Simulation summary

Formula, Space group, System, Functional, Formation energy from the elements [eV atom⁻¹]
intermetallic ScAu2Ga, Fm-3m, -, r2SCAN, -0.6
Sc2Au, Pnma, -, r2SCAN, -0.7
intermetallic Ca2MgIr2, Immm, non-spin-polarized, r2SCAN, -0.4
Y3Os8B6, Fmmm, -, r2SCAN+rVV10, -0.4